Simulation summary

formula & space group & system & functional & remark & result & experiment \\
\hline
SbSBr & R$\bar{3}$m, no. 166 & - & HSE & - & theoretical direct band gap 1.46 eV & SbSBr (Pnma): optical gap 2.2 eV (approximate, light absorption) \\
TlCsBr$_4$ & I4$_1$/a, no. 88 & - & HSE & - & theoretical direct band gap 3.08 eV & - \\
K2AgF4 & P21/c & - & HSE & - & theoretical direct band gap 3.48 eV & - \\
FeMnNiCl$_6$ & Pnn2, no. 34 & - & r²SCAN & - & theoretical direct band gap 0.68 eV & - \\
Rb$_3$SBr & R3c, no. 161 & - & HSE & - & theoretical direct band gap 2.35 eV & - \\
NbCuI$_6$ & P$\bar{1}$, no. 2 & - & HSE & - & theoretical direct band gap 0.89 eV & - \\
BaLuF5 & I4/mcm & - & HSE & - & theoretical direct band gap 8.67 eV & - \\
Bi$_4$Te$_2$O$_9$Br$_2$ & P4mm, no. 99 & - & HSE & - & theoretical direct band gap 3.42 eV & - \\
TaRb$_2$SbO$_6$ & C2/m, no. 12 & - & r²SCAN & - & theoretical direct band gap 4.00 eV & - \\
KSn2I5 & Ima2 & - & r2SCAN+rVV10 & - & theoretical direct band gap 1.86 eV & - \\
PuRb$_2$F$_6$ & R$\bar{3}$m, no. 166 & - & r2SCAN+rVV10 & - & theoretical direct band gap 1.49 eV & - \\
Cs5Sc2Ga3S10 & C2/c & - & HSE & - & theoretical direct band gap 3.99 eV; decomposition energy (negative if stable) 33 meV per atom & - \\
CuNiO$_5$S & C2/c, no. 15 & - & r2SCANh & - & theoretical direct band gap 2.76 eV; ρ$_{calc}$ 4.52 g/cc & - \\
Sn$_2$Sr$_3$NaK & R3m, no. 160 & - & HSE & - & theoretical direct band gap 0.96 eV & - \\
Al$_2$MgTe$_4$ & I$\bar{4}$2m, no. 121 & - & HSEsol & - & theoretical direct band gap 2.28 eV; ρ$_{calc}$ 4.45 g/cc; decomposition energy (negative if stable) 17 meV per atom & - \\
Hf$_2$Lu$_2$O$_7$ & P$\bar{1}$, no. 2 & no spin & r²SCAN & - & theoretical direct band gap 4.39 eV & - \\
CdCl2-type CdBr$_2$ & - & - & HSE & - & theoretical direct band gap 4.21 eV & band gap 4.5 eV \\
TiRhP & F-43m & - & HSE & - & theoretical direct band gap 2.77 eV & - \\
Cs5Ni2B3O10 & P2 & - & r2SCAN+U & - & theoretical direct band gap 1.89 eV & - \\
BaAu2Se2 & Fmmm & - & HSE & - & theoretical direct band gap 1.55 eV & - \\
DySeF & P4/nmm, no. 129 & - & HSE & 4f levels left out & theoretical direct band gap 1.76 eV & - \\
InCl & Pm-3m & - & HSEsol & - & theoretical direct band gap 1.48 eV; ρ$_{calc}$ 4.73 g/cc; decomposition energy (negative if stable) 76 meV per atom & InCl (P213): density 4180 kg/m³ (298 K) \\
NaZnP & P4/nmm & - & HSEsol & - & theoretical direct band gap 1.67 eV; ρ$_{calc}$ 3.59 g/cc; decomposition energy (negative if stable) -94 meV per atom & - \\
GaCuLaBaO$_5$ & Cc, no. 9 & - & HSE & - & theoretical direct band gap 3.64 eV & - \\